Simulation summary

r2SCAN+rVV10 gives HfO2 (polar orthorhombic Pca2₁) doped with Ca on 3.12% of the cation sublattice and charge-balanced by vacancies on 1.56% of O sites (Hf31CaO63 SQS supercell, one configuration, matched to the polar phase's (001) plane at 0% biaxial strain, own lowest-energy orientation) an average effective coordination number of Ca of 5.9, an average bond length of Ca of 2.292 Å, an average effective coordination number of Hf of 6.7, an average bond length of Hf of 2.128 Å, an average effective coordination number of O of 3.4 and an average bond length of O of 2.130 Å.

r2SCAN+rVV10 gives ZrO2 (polar orthorhombic Pca2₁) doped with Ca on 3.12% of the cation sublattice and charge-balanced by vacancies on 1.56% of O sites ((111) film, εxx = εyy = -3%, single SQS cell (Zr31CaO63)) an average effective coordination number of Ca of 6.1, an average bond length of Ca of 2.281 Å, an average effective coordination number of Zr of 6.6, an average bond length of Zr of 2.122 Å, an average effective coordination number of O of 3.4 and an average bond length of O of 2.124 Å.